First-principles data

When Zn at the Σ9 (114)[1-10] symmetric tilt grain boundary in bcc Mo (most stable site, one solute atom per 0.84 nm²) is calculated with DFT-r2SCAN, the distance from the Zn solute to the nearest Mo atom is 2.57 Å, the Bader charge of the Zn solute is -0.48 e and the site volume of the Zn solute from Voronoi tessellation is 14.7 Å3.